## Cu2Al2TeS3 (C2), Mg at an interstitial site
r2SCAN, against HSE06's band edges results
depth of the donor charge transition level from the CBM: 0.95 eV
ionization energy of the deepest defect level, measured from the nearer band edge: 1.15 eV

## ordered Sb2Se2.25S0.75 (P-1), Li at an interstitial site
r2SCAN+rVV10, against HSE06's band edges results
depth of the donor charge transition level from the CBM: 0.18 eV
acceptor ionization energy: 1.31 eV
ionization energy of the deepest defect level, measured from the nearer band edge: 0.18 eV

## wurtzite cadmium selenide (P63mc), Li at an interstitial site
a hydrogen-like model (on r2SCAN's band mass) results
remark: a hydrogen-like estimate
depth of the donor charge transition level from the CBM: 0.02 eV
ionization energy of the deepest defect level, measured from the nearer band edge: 0.02 eV

## In2S3 (I41/amd), Ge on S's site
r2SCAN, against HSE06's band edges results
depth of the donor charge transition level from the CBM: 0.21 eV

## Bi2O2Se (I4/mmm), Se vacancy
a hydrogen-like model (on r2SCAN's band mass) results
remark: a hydrogen-like estimate
depth of the donor charge transition level from the CBM: 0.00 eV
ionization energy of the deepest defect level, measured from the nearer band edge: 0.00 eV

## BiSb3Te6 (R-3m), Na at an interstitial site
a hydrogen-like model (on r2SCAN+rVV10's band mass) results
remark: a hydrogen-like estimate
depth of the donor charge transition level from the CBM: 0.00 eV
ionization energy of the deepest defect level, measured from the nearer band edge: 0.00 eV

## bismuth selenite (P21/c), Sn incorporated on the Bi sublattice
r2SCAN, against HSE06's band edges results
depth of the donor charge transition level from the CBM: 2.32 eV
acceptor ionization energy: 2.45 eV
ionization energy of the deepest defect level, measured from the nearer band edge: 2.32 eV

## MgHgSi2As4 (I-4), Ar at an interstitial site
r2SCAN, against HSE06's band edges results
depth of the donor charge transition level from the CBM: 0.57 eV
ionization energy of the deepest defect level, measured from the nearer band edge: 0.57 eV

## Ag2SnTe2S (Cmc21), Zn incorporated on the Ag sublattice
r2SCAN+rVV10, against HSE06's band edges results
depth of the donor charge transition level from the CBM: 0.07 eV
ionization energy of the deepest defect level, measured from the nearer band edge: 0.07 eV

## monoclinic Dy2O3 (C2/m), interstitial C
r2SCAN, against HSE06's band edges results
remark: 4f levels left out
depth of the donor charge transition level from the CBM: 2.24 eV
ionization energy of the deepest defect level, measured from the nearer band edge: 2.64 eV

## corundum-type Mg4Ta2O9, Li at an interstitial site
r2SCAN, against HSE06's band edges results
depth of the donor charge transition level from the CBM: 1.04 eV
ionization energy of the deepest defect level, measured from the nearer band edge: 1.04 eV

## Ag2AlBS4 (I-4), H at an interstitial site
r2SCAN, against HSE06's band edges results
depth of the donor charge transition level from the CBM: 1.74 eV
ionization energy of the deepest defect level, measured from the nearer band edge: 1.49 eV
acceptor ionization energy: 1.49 eV
H⁺ interstitial formation energy at the valence band edge: 0.40 eV

## Mg9Si5 (P63/m), H at an interstitial site
r2SCAN, against HSE06's band edges results
depth of the donor charge transition level from the CBM: 0.02 eV
ionization energy of the deepest defect level, measured from the nearer band edge: 0.02 eV
acceptor ionization energy: 0.16 eV
H⁺ interstitial formation energy at the valence band edge: 1.02 eV

## Cs2PbO2 (P-1), Cu incorporated on the Pb sublattice
r2SCAN+rVV10, against HSE06's band edges results
depth of the donor charge transition level from the CBM: 2.54 eV
acceptor ionization energy: 1.26 eV
ionization energy of the deepest defect level, measured from the nearer band edge: 1.26 eV

## BaAlBO4 (Cm), Ti on Al's site
r2SCAN, against HSE06's band edges results
depth of the donor charge transition level from the CBM: 1.61 eV
acceptor ionization energy: 5.26 eV
ionization energy of the deepest defect level, measured from the nearer band edge: 1.61 eV

## HgCd2Se3 (Cc), Sn incorporated on the Se sublattice
a hydrogen-like model (on r2SCAN+rVV10's band mass) results
remark: a hydrogen-like estimate
depth of the donor charge transition level from the CBM: 0.01 eV
ionization energy of the deepest defect level, measured from the nearer band edge: 0.02 eV

## SiTeS (P21/c), Sb incorporated on the Si sublattice
r2SCAN+rVV10, against HSE06's band edges results
depth of the donor charge transition level from the CBM: 1.86 eV
acceptor ionization energy: 1.17 eV
ionization energy of the deepest defect level, measured from the nearer band edge: 1.17 eV

## ordered In0.25Al0.75Sb (P-43m), Pd incorporated on the Al sublattice
r2SCAN+rVV10, against HSE06's band edges results
depth of the donor charge transition level from the CBM: 1.17 eV
acceptor ionization energy: 0.67 eV
ionization energy of the deepest defect level, measured from the nearer band edge: 0.67 eV

## TaNbO5 (Pnma), Cl at an interstitial site
r2SCAN, against HSE06's band edges results
depth of the donor charge transition level from the CBM: 2.38 eV
ionization energy of the deepest defect level, measured from the nearer band edge: 1.56 eV
acceptor ionization energy: 1.56 eV

## CdSb2 (I4122), Cu at an interstitial site
a hydrogen-like model (on r2SCAN+rVV10's band mass) results
remark: a hydrogen-like estimate
depth of the donor charge transition level from the CBM: 0.00 eV
ionization energy of the deepest defect level, measured from the nearer band edge: 0.00 eV

## zincblende cadmium telluride (F-43m), Na at an interstitial site
a hydrogen-like model (on r2SCAN's band mass) results
remark: a hydrogen-like estimate
depth of the donor charge transition level from the CBM: 0.01 eV
ionization energy of the deepest defect level, measured from the nearer band edge: 0.01 eV

## orthorhombic bismuth niobate, Be at an interstitial site
r2SCAN, against HSE06's band edges results
depth of the donor charge transition level from the CBM: 0.82 eV
ionization energy of the deepest defect level, measured from the nearer band edge: 0.82 eV

## La3Sb5O12 (I-43m), Sn incorporated on the Sb sublattice
r2SCAN, against HSE06's band edges results
depth of the donor charge transition level from the CBM: 2.60 eV
acceptor ionization energy: 1.71 eV
ionization energy of the deepest defect level, measured from the nearer band edge: 1.71 eV

## calcium gallate (P21/c), Cr incorporated on the Ga sublattice
r2SCAN, against HSE06's band edges results
depth of the donor charge transition level from the CBM: 1.78 eV
ionization energy of the deepest defect level, measured from the nearer band edge: 1.78 eV
acceptor ionization energy: 4.85 eV

## lead sulfide (Cmcm), C at an interstitial site
r2SCAN+rVV10, against HSE06's band edges results
depth of the donor charge transition level from the CBM: 0.64 eV
acceptor ionization energy: 0.97 eV
ionization energy of the deepest defect level, measured from the nearer band edge: 0.64 eV

## realgar (As4S4) (P21/c), interstitial Al
r2SCAN+rVV10, against HSE06's band edges results
depth of the donor charge transition level from the CBM: 1.28 eV
acceptor ionization energy: 1.09 eV
ionization energy of the deepest defect level, measured from the nearer band edge: 1.09 eV

## Be2SnGeP4 (I-4), Rh incorporated on the Sn sublattice
r2SCAN, against HSE06's band edges results
depth of the donor charge transition level from the CBM: 1.12 eV
acceptor ionization energy: 1.07 eV
ionization energy of the deepest defect level, measured from the nearer band edge: 0.55 eV

## Bi2(SeO3)2(SeO4) (C2/c), Sb incorporated on the Bi sublattice
r2SCAN, against HSE06's band edges results
depth of the donor charge transition level from the CBM: 3.61 eV
acceptor ionization energy: 2.75 eV
ionization energy of the deepest defect level, measured from the nearer band edge: 2.25 eV
defect luminescence band maximum: 2.60 eV
classical barrier for nonradiative carrier capture: 1.36 eV

## CoSb2-type iridium pernitride, Cl at an interstitial site
a hydrogen-like model (on r2SCAN's band mass) results
remark: a hydrogen-like estimate
depth of the donor charge transition level from the CBM: 0.07 eV

## Mg2ZrO4 (C2/m), Co at an interstitial site
r2SCAN, against HSE06's band edges results
depth of the donor charge transition level from the CBM: 0.79 eV
acceptor ionization energy: 5.19 eV
ionization energy of the deepest defect level, measured from the nearer band edge: 2.60 eV

## monoclinic aluminum niobate, Co incorporated on the Al sublattice
r2SCAN, against HSE06's band edges results
depth of the donor charge transition level from the CBM: 3.47 eV
acceptor ionization energy: 3.49 eV
ionization energy of the deepest defect level, measured from the nearer band edge: 1.64 eV

## wurtzite beryllium oxide (P63mc), Si at an interstitial site
r2SCAN, against HSE06's band edges results
depth of the donor charge transition level from the CBM: 3.91 eV
acceptor ionization energy: 6.59 eV
ionization energy of the deepest defect level, measured from the nearer band edge: 4.56 eV